When Ru(Me-amd)2 adsorbed on Ru(0001) (Me-amd: N,N'-dimethylacetamidinate) is calculated with rev-vdW-DF2, the shortest Ru-Ru bond length at the adsorbate/surface interface is 2.51 Å, the d(N_ads–Ru_surf), shortest is 2.10 Å, the d(C_ads–Ru_surf), shortest is 2.21 Å, the longest Ru-N bond length in the adsorbate is 2.14 Å, the longest C-N bond length in the adsorbate is 1.49 Å and the C–C bond distance in the adsorbate is 1.51 Å.